Computed values

monoclinic ZrO2 (space group P2_1/c), substitutional Cl on the O site (Cl_O), O site (3 × Zr, 2.05–2.16 Å), q = +3
functional: r2SCAN meta-GGA
remark: metastable, as the same atoms form a lower defect
Bader charge of one O atom 2.1 Å from the defect center: -0.98 e
Bader charge of one O atom 2.3 Å from the defect center: -1.15 e
Bader charge of one Zr atom 2.3 Å from the defect center: 2.59 e
Bader charge of one Zr atom 2.5 Å from the defect center: 2.62 e
Bader charge of one O atom 2.7 Å from the defect center (lower value of the 2 types at that distance): -1.37 e
Bader charge on a single O atom at 2.7 Å from the defect centre, the higher of 2 distinct values there: -1.31 e

fluorine-terminated m-HfO2(001) with a bridging F density of 7.6 nm⁻², O atom (in C6H15O3Si; bonded to C and Si; one of 2 alike) of reacted Si(OEt)4 (split into C6H15O3Si (on Hf and O) and C2H5O (on Hf)), at a coverage of 0.95/nm²
functional: r2SCAN on r2SCAN+rVV10 geometries
remark: one of several forms of this termination; the surface is metastable, as it has a lower form; other products may be lower
ground-state Bader charge of O: -1.40 e
Bader atomic charge q(O) in the core-hole final state, hole charge counted: -0.78 e
Bader electrons gained by the adsorbate upon core-hole creation (overestimates the charge transfer): 0.13
difference between the highest and lowest initial-state O 1s shifts of like atoms: 0.10 eV

α-cristobalite SiO2(101) with 4.9 single silanols per nm², O atom (in C5H15N2O3Sn; bonded to O and Sn) of the adsorbed product of the step O-SnMe(NMe2)2* + O3 → O-Sn(NMe2)2(OOOMe)* (earlier: SnMe(NMe2)3 binds at O-H and loses NMe2 as HNMe2), coverage 0.61 per nm²
functional: r2SCAN on r2SCAN+rVV10 geometries
remark: the product may have lower forms; less sure, as electrons probably drifted into a level that the hole pulls down
Bader atomic charge q(O) in the core-hole final state, hole charge counted: -0.33 e
Bader electrons gained by the adsorbate upon core-hole creation (overestimates the charge transfer): 0.12

amorphous Al2O3 with 7.2 OH per nm², surface O atom (bonded to 2 Al, and to In of the adsorbate; 2.2 Å below the adsorbate-free surface's top heavy atom) beside the adsorbed product of the step O-H* + InMe3 → O-InMe2* + CH4, coverage 0.90 per nm²
functional: r2SCAN on r2SCAN+rVV10 geometries
remark: one small patch, and a learned potential made the glass; the surface is metastable, as it has a lower form; the product may have lower forms
ground-state Bader charge of O: -1.58 e
Bader atomic charge q(O) in the core-hole final state, hole charge counted: -0.92 e

La2O3(0001) (hexagonal, hydroxylated, 10.0 OH/nm²), surface O atom (bonded to H and 3 La, and to Al of the adsorbate; 0.1 Å above the adsorbate-free surface's top heavy atom) beside the adsorbed product of the step O-H* + O-AlMeCl* → (O)2AlCl* + CH4 (earlier: AlMe2Cl monomer binds at O-H and loses Me as CH4), at a coverage of 0.83/nm²
functional: r2SCAN on r2SCAN+rVV10 geometries
remark: one of several forms of this termination; the surface is metastable, as it has a lower form; the product may have lower forms; a little less sure, as it converged slowly
Bader atomic charge q(O) in the core-hole final state, hole charge counted: -0.88 e

clean (10-10) surface of wurtzite ZnO, surface O atom (bonded to 3 Zn, and to Zr of the adsorbate; 0.1 Å above the adsorbate-free surface's top heavy atom; one of 2 alike) beside the adsorbed product of the step ZrCp(NMe2)3 → Zr(C5H5)(NMe2)2* + NMe2*, at a coverage of 0.75/nm²
functional: r2SCAN on r2SCAN+rVV10 geometries
remark: the product may have lower forms
ground-state Bader charge of O: -1.29 e
Bader atomic charge q(O) in the core-hole final state, hole charge counted: -0.82 e